Computed values

| Crystal | Space group | Case | Functional | Elastic strain energy [meV per atom] | Uniaxial normal stress (compression negative) [GPa] |
|---|---|---|---|---|---|
| AgCu$_{2}$Al | Pm, #6 | +1.2% uniaxial strain along [010] | PET-OMAD-S (machine-learned potential) | 0.333 | 0.655 |